Computed values

[transition-state theory on r2SCAN+rVV10] amorphous HfO2 with 6.7 OH per nm², reaction HfCl4 → HfCl4* (between the inhibitors) at a full inhibitor layer of pinacolborane (bound by HBpin + H* → BC6H12O2* + H2; 3.3 per nm²), less one molecule per cell,, 1.19 nm² cell, gas at 10 Pa (remark: not checked against measurements; from a constrained structure, not a true saddle; one patch of a glass that a learned potential made; the top may be a constrained point on the way into the layer; with estimated vibrations): log10 of the frequency factor for reaction of the adsorbed molecule in s⁻¹ at 250 °C = 12.5, log10 of the rate constant from the adsorbed state in s⁻¹ at 250 °C = 12.7